* ScNbSi₄ (scandium niobium silicide) [I4/mmm]: PET-OMat-S (machine-learned potential) minimum optical phonon frequency ω_min at the Γ point (imaginary modes negative) 82.54 1/cm
* ferroelectric LiTaO₃: PBEsol minimum optical phonon frequency ω_min at the Γ point (imaginary modes negative) 140.6 1/cm, orientationally averaged electronic relative permittivity εr,∞ 5.188, static refractive index n(0) averaged over directions 2.278, signed birefringence (nε − nω) 0.033 [lab value: electronic permittivity 4.5 (single crystal, in the basal plane, 300 K, infrared reflectivity fit), refractive index 2.18 (at 633 nm, zero field), size of the birefringence 0.006 (single crystal, at 589 nm)]